Computed values

| Compound | Space group | Case | Method | Ionisation energy [eV] |
|---|---|---|---|---|
| HfZrN2O(100) surface | I4mm | 8.0 Å thick | PBEsol | 4.8 |
| Hg3Zn2Te5(11-20) surface | R3m | 4.5 Å thick | N12 | 5.0 |
| MgBeSn2As4 | I-4 | (100) surface, 11.6 Å film | HSE06 | 4.9 |
| LiSrBi | P4/nmm | (100) surface, 9.6 Å film | HSE06 | 3.5 |